DFT results

According to r²SCAN+rVV10, the reaction AsH3(g) → AsH2* + H* (dissociative adsorption; AsH2 goes to the Ga atom and H to the Sb atom) at two bonded surface atoms (bare Ga and bare Sb) on clean (110)-oriented GaSb surface (surface supercell of 1.58 nm²) has a ZPE shift of the forward reaction barrier, from the adsorbed state of -0.10 eV, a ZPE contribution to the saddle-point energy relative to the separated reactants of -0.04 eV, a ΔE_ZPE of adsorption, prior to reaction of 0.05 eV and a ZPE(product) − ZPE(separated reactants) of 0.00 eV.

At the r²SCAN+rVV10 level, the etch step CH2F2(g) → CH2F (on 1 Si) + F (on 1 Si) (CH2F2 breaking its C-F bond) on non-passivated silicon(111)-(2×2) bearing adatoms and rest atoms (cell area 1.54 nm²) shows a difference in zero-point energy between the transition state and the adsorbed state (TS minus adsorbed) of -0.03 eV, a change in zero-point energy from the separated reactants to the transition state of -0.02 eV, a zero-point vibrational energy correction to the adsorption energy before reaction of 0.02 eV and a ZPVE correction to ΔE_rxn (product relative to separated reactants) of 0.02 eV.

According to r²SCAN+rVV10, the reaction SiH3* + H* → SiH2* + H2(g) (elimination from an adsorbed fragment; the group's H leaves with the other site's H) at neighbouring atoms of two dimers in one row (Ge-SiH3 and Ge-H) on otherwise H-covered Ge(001)-2×1 (2.56 nm² cell) has a zero-point correction to the activation barrier of -0.14 eV.

According to r²SCAN+rVV10, the reaction Ni(CO)4 → Ni(CO)3* + CO (neutral ligand's displacement) on β-Si3N4(0001) with 6.0 NH2 and 6.0 NH per nm² (1.50 nm² cell) has a ZPE shift of the forward reaction barrier, from the adsorbed state of -0.07 eV, a ZPE contribution to the saddle-point energy relative to the separated reactants of -0.06 eV, a ΔE_ZPE of adsorption, prior to reaction of 0.01 eV and a ΔZPE of reaction (separated reactants → separated products) of -0.04 eV.